DFT results

- TaRuO4(100) surface in Cmmm, 12.8 Å thick layer: LDA mean distance to the nearest neighbour 1.936 Å, distance between the film's outermost nuclei 12.13 Å, shortest distance between two atoms 1.818 Å
- ZnSiO3(100) surface in C2/m, 11.8 Å thick layer: PBE mean distance to the nearest neighbour 1.823 Å, distance between the film's outermost nuclei 11.20 Å, shortest distance between two atoms 1.653 Å
- AgInTe2(11-20) surface in R-3m, 8.4 Å thick layer: PBEsol mean distance to the nearest neighbour 2.813 Å, distance between the film's outermost nuclei 6.471 Å, shortest distance between two atoms 2.784 Å
- L11 PtPd(11-20) surface, 5.6 Å thick layer: PBE mean distance to the nearest neighbour 2.632 Å, distance between the film's outermost nuclei 4.243 Å, shortest distance between two atoms 2.577 Å
- TaNbN(100) surface in P4/nmm, 4.7 Å thick layer: PBEsol mean distance to the nearest neighbour 2.063 Å, distance between the film's outermost nuclei 3.174 Å, shortest distance between two atoms 1.991 Å
- Ta in Im-3m, (110) surface, 4.7 Å film: PBE mean distance to the nearest neighbour 2.709 Å, distance between the film's outermost nuclei 2.140 Å, shortest distance between two atoms 2.709 Å
- InBP2 in R3m, (11-20) surface, 9.1 Å film: PBEsol mean distance to the nearest neighbour 2.084 Å, distance between the film's outermost nuclei 8.311 Å, shortest distance between two atoms 1.911 Å
- cementite-type Pd3P(010) surface, 11.1 Å thick layer: PBEsol mean distance to the nearest neighbour 2.307 Å, distance between the film's outermost nuclei 9.913 Å, shortest distance between two atoms 2.280 Å
- rutile RuO2(100) surface, 6.7 Å thick layer: PBEsol mean distance to the nearest neighbour 1.907 Å, distance between the film's outermost nuclei 6.364 Å, shortest distance between two atoms 1.893 Å
- FeB-type TiSi(001) surface in Pnma, 12.5 Å thick layer: PBE mean distance to the nearest neighbour 2.474 Å, distance between the film's outermost nuclei 11.71 Å, shortest distance between two atoms 2.388 Å
- Al2O3, slab model of the (0001) surface, roughly 9 Å in thickness, outermost Al sites occupied by Sc: PBEsol mean distance to the nearest neighbour 1.846 Å, height between the outermost atoms 7.804 Å, distance from a replaced site to the nearest atom of the rest of the film 1.879 Å
- ordered SnS0.2Se0.8(11-20) surface in R-3m, 8.4 Å thick layer: PBEsol mean distance to the nearest neighbour 2.726 Å, distance between the film's outermost nuclei 6.359 Å, shortest distance between two atoms 2.635 Å
- RuFe(110) surface in Pm-3m, 8.4 Å thick layer: PBE mean distance to the nearest neighbour 2.533 Å, distance between the film's outermost nuclei 6.582 Å, shortest distance between two atoms 2.489 Å
- Sn2CGe(11-20) surface in R3m, 7.9 Å thick layer: PBE mean distance to the nearest neighbour 2.300 Å, distance between the film's outermost nuclei 7.424 Å, shortest distance between two atoms 2.134 Å
- GeS(11-20) surface in R3m, 5.6 Å thick layer: PBEsol mean distance to the nearest neighbour 2.335 Å, distance between the film's outermost nuclei 3.551 Å, shortest distance between two atoms 2.209 Å
- rock-salt CsBr in Fm-3m, (001) surface, 7.2 Å film: PBEsol mean distance to the nearest neighbour 3.525 Å, distance between the film's outermost nuclei 3.534 Å, shortest distance between two atoms 3.525 Å